Within optB88-vdW//rev-vdW-DF2, the reaction Zr(N(CH3)2)4(g) + 7 AlH3(N(CH3)3)(g) → ZrAl3(s) + 4 AlH2(N(CH3)2)(g) + 7 N(CH3)3(g) + 13/2 H2(g) (remark: this method missed its lab check, putting depositions too far uphill) is found to have an electronic reaction energy of 2.69 eV, a reaction free energy with each gas at 1 bar (200 °C) of -3.44 eV, a reaction free energy with each gas at 1 bar (300 °C) of -4.61 eV and a reaction free energy with each gas at 1 bar (400 °C) of -5.79 eV.

Within r2SCAN+rVV10//rev-vdW-DF2, the reaction NiCp2(g) + 20 N2O(g) → Ni(s) + 10 CO2(g) + 5 H2(g) + 20 N2(g) (remark: this method missed its lab check, putting depositions too far uphill) is found to have an electronic reaction energy of -48.76 eV, a reaction free energy with each gas at 1 bar (200 °C) of -59.77 eV, a reaction free energy with each gas at 1 bar (300 °C) of -61.72 eV and a reaction free energy with each gas at 1 bar (400 °C) of -63.71 eV.